Computed values

Formula  Space group  Case  experimental value  Functional  Remark  Result
ordered PtSSe0.75Te0.25  No. 156  V_{S}^{0} center (site 4 of 4), 36-atom cell, from the pure elements  -  HSE06  doubtful: it includes the strain energy of another functional's geometry  defect formation enthalpy ΔH_f 1.79 eV
ZrOsAs  P-62m  -  -  r2SCAN  -  a-axis length 6.573 Å; c 3.978 Å; calculated density 11.93 g/cm3; mean nearest-neighbour (NN) spacing 2.610 Å; closest atom–atom distance 2.533 Å
Ca10N4Se3S  P1  -  -  PBEsol  doubtful  static k value 17.6
Sr3Co2O4Cl2  I4/mmm  (101) surface, 7.6 Å film  -  LDA  -  theoretical bandgap energy 0.00 eV
IrPt3Sb8  R-3  -  -  vdW-DF2  doubtful  density of states within about 0.4 eV of the Fermi energy 0.408 states/eV per atom
(110)-oriented Sr2RuH6 surface  No. 225  5.3 Å film  -  HISS  -  E_vac − E_CBM 1.45 eV
MgHf2Ti3Ni6  No. 71  -  -  MACE-MPA-0 (machine-learned potential)  -  VRH shear modulus G 38.74 GPa; modulus of elasticity (Hill average) 105.2 GPa; maximum zone-centre phonon frequency ω_max of the modelled cell 286.8 cm-1; excess enthalpy over a mechanical mixture of Immm MgTi5Ni6 and Immm MgHf5Ni6 2.200 meV/atom; isotropic Poisson ratio (VRH) 0.358; longitudinal acoustic velocity (polycrystalline average) 4.607 km/s
ordered Ta0.5Nb0.5Mo0.5W0.5Se4  No. 6  -  -  PET-MAD-S 1.6 (machine-learned potential)  doubtful: it includes the strain energy of another functional's geometry  excess enthalpy over a mechanical mixture of Pm Nb2MoWSe8 and Pm Ta2MoWSe8 0.544 meV/atom
Y2ScInN4  Pmm2  (110) surface, 8.4 Å film  -  HSEsol  -  ionization energy 3.72 eV
RbK2H2F  No. 139  V_{F}^{0} center, 30-atom cell  -  r2SCAN  -  average outward movement of the atoms coordinating the defect site 0.137 Å; largest atomic shift in the host crystal 0.220 Å
BaHfAs2  R-3m  neutral As vacancy, 28-atom cell, from the pure elements  -  WC  doubtful: it includes the strain energy of another functional's geometry  defect formation enthalpy ΔH_f 2.97 eV
Sc3AuIn2  P4/mmm  (101) surface, 12.7 Å film  -  r2SCAN  -  electron work function 3.69 eV
Ca3Pd8Au  No. 160  -  -  SG4  -  density of states within about 0.4 eV of the Fermi energy 0.565 states/eV per atom
Pb4SSeTe2  Cm  (010) surface, 8.8 Å film  -  HSE06  -  theoretical smallest direct gap 1.444 eV
Ir5In2Sn5  No. 107  In_{Ir}^{0} center (9-fold site), 36-atom cell  -  PBEsol  -  density of states within about 0.4 eV of the Fermi energy 0.387 states/eV per atom
(001)-oriented magnesium sesquicarbide surface  No. 58  7.4 Å film  -  HISS  -  E_vac − E_CBM 2.22 eV
HfSn2Se6  No. 164  V_{Se}^{0} center (site 1 of 3), 36-atom cell  -  LDA  doubtful  cell spin magnetic moment 0.494 Bohr magnetons; largest local spin magnetic moment μ_spin 0.066 Bohr magnetons
TiMo2Si2Ge4  No. 5  -  -  LDA  doubtful: it includes the strain energy of another functional's geometry  formation energy per atom -0.33 eV/atom
IrBiS  No. 29  -  -  HSE06  -  theoretical largest gap near E_F 1.278 eV; theoretical energy of the lowest unoccupied state relative to the highest occupied state 1.278 eV
La2BiSbTe2  P-4m2  neutral Bi-on-Te antisite, 24-atom cell, from the pure elements  -  MACE-MPA-0 (machine-learned potential)  -  defect formation enthalpy ΔH_f 1.77 eV
Sc5AsSe4  No. 71  As_{Se}^{0} center (site 1 of 2), 30-atom cell  -  PBEsol  -  density of states within about 0.4 eV of the Fermi energy 0.509 states/eV per atom
ZrTi4Ir  C2/m  -  -  SG4  doubtful: it includes the strain energy of another functional's geometry  formation energy per atom -0.35 eV/atom
Nb10Si7  P-31m  Zn substituting for Si (6-fold site), 1 in 14  -  PBEsol  -  density of states within about 0.4 eV of the Fermi energy 0.507 states/eV per atom
(100)-oriented Cs2ZnSnTe4 surface  No. 121  13.5 Å film  -  HSE06  -  theoretical smallest direct gap 1.987 eV
calcium orthovanadate  No. 166  -  Ca3V2O8 (R3c): refractive index 1.89 (single crystal)  PBEsol  -  onset of the high-absorption region (α ≥ 10/μm) 3.733 eV; R at 589 nm 15.94 %; index of refraction n for 589 nm light 2.329; extinction coefficient k at 589 nm 0.000; index of refraction n for 193 nm light 2.485; extinction coefficient k at 193 nm 0.990
gallium oxide  No. 194  In_{Ga} center (6-fold site), 1 in 16  undoped Ga2O3 (β, C2/m): band gap 4.8 eV (298 K)  SCAN+rVV10  -  theoretical largest gap near E_F 2.569 eV; theoretical energy of the lowest unoccupied state relative to the highest occupied state 2.569 eV
blue gold (AuIn2)  -  (311)-oriented surface, 7.9 Å film  -  PBEsol  -  electron work function 4.30 eV
CoNi2Cu2  No. 107  -  -  r2SCAN  -  density of states within about 0.4 eV of the Fermi energy 0.874 states/eV per atom; spin polarization near the Fermi level -62.84 %; largest local spin magnetic moment μ_spin 1.959 Bohr magnetons
B20 PdAl  -  -  -  MACE-MPA-0 (machine-learned potential)  -  cell volume per atom 14.6 A^3/atom
SrIrZnO5  No. 15  Cu_{Zn} center, 1 in 4  -  r2SCAN  -  substitution energy 1.93 eV
La3ScPd12  P4/mmm  neutral Pd vacancy (site 3 of 5), 32-atom cell  -  r2SCAN+SOC  -  density of states within about 0.4 eV of the Fermi energy 0.324 states/eV per atom
(100)-oriented CaScSe2 surface  No. 129  9.9 Å film  -  r2SCAN  -  mean nearest-neighbour (NN) spacing 2.739 Å; slab thickness between the outermost nuclei 8.369 Å; closest atom–atom distance 2.595 Å